formula & symmetry & system & theory & calculated smallest direct gap [eV] & experiment \\
\hline
zinc-blende CdS & F-43m & +3% uniaxial strain along [001], other dimensions held & DFT (PBEsol) & 0.914 & unstrained CdS (zincblende, F-43m): band gap = 2.4 eV (300 K, direct) \\